With HISS, we obtain for a substitutional H on an O site in amorphous tin zinc oxide (Sn/Zn = 1/2) (remark: a learned potential made the glass; not checked against measurements; leaves out levels buried in the valence band; some of its traps are shallow in r2SCAN, and may ionise in a larger cell) a σ_sites of the occupied KS defect level, charge -1 of 0.63 eV.